DFT results

r2SCAN meta-GGA run on Pt2CoGa [P4/mmm] finished: calculated band gap = 0.00 eV
HSE06 hybrid DFT run on LiPu4F10 [#2] finished: calculated band gap = 0.00 eV
HSE06 hybrid DFT run on GdBi3O4Cl4 [#25] finished: calculated band gap = 3.80 eV
HSE06 hybrid DFT run on BaLaPdS3 [#63] finished: calculated band gap = 0.00 eV
r2SCAN meta-GGA run on Y3Ni3In [Cmcm] finished: calculated band gap = 0.00 eV
HSE06 hybrid DFT run on Mg3(BO3)F3 [P63/m] finished: calculated band gap = 7.59 eV
r2SCAN+U run on CuCr3O8 [#12] finished: calculated band gap = 0.30 eV
HSE06 hybrid DFT run on BaCeI4 [#15] finished: calculated band gap = 0.83 eV
HSE06 hybrid DFT run on Sr2Ce2Ge2O [#139] finished: calculated band gap = 0.00 eV
HSE06 hybrid DFT run on La2GaAlO6 [#12] finished: calculated band gap = 5.32 eV
r2SCAN meta-GGA run on Ba3Sr3Ag2In [#189] finished: calculated band gap = 0.00 eV
r2SCAN meta-GGA run on Zr2Co12As7 [P-6] finished: calculated band gap = 0.00 eV
r2SCAN meta-GGA run on Ca5In2Ge [#140] finished: calculated band gap = 0.00 eV
HSE06 hybrid DFT run on FrSc(CO3)2 [#15] finished: calculated band gap = 5.37 eV
r2SCAN meta-GGA run on LaCu3Zn2 [#65] finished: calculated band gap = 0.00 eV
r2SCAN meta-GGA run on Gd3NCl6 [#2] finished: calculated band gap = 3.39 eV